Within B3LYP-D4/C-PCM, the fourth transition state in the aqueous cleavage of the Si-O bond of Si(NH2)3-OSiH3 (a cluster model of silicon oxynitride) by H2PO4⁻ (3 further explicit waters, etchant at 1 mol/L, associative path; at this point: Si-O forms) is found to have a Si-O distance (bond to the leaving group) of 1.646 Å, a magnitude of the imaginary frequency of 125 cm-1, a Si-O distance (forming bond) of 2.741 Å and an angle between the forming bond and the bond to the leaving group of 168 degrees. Within B3LYP-D4/C-PCM, the first transition state in the aqueous cleavage of the Si-O bond of SiF3-OAl(OH)3⁻ (a cluster model of a silicate of Al) by H3PO4 (3 further explicit waters, etchant at 1 mol/L, associative path; at this point: Si-O forms) is found to have a Si-O distance (bond to the leaving group) of 1.572 Å, a magnitude of the imaginary frequency of 181 cm-1, a Si-O distance (forming bond) of 2.227 Å and an angle between the forming bond and the bond to the leaving group of 88 degrees.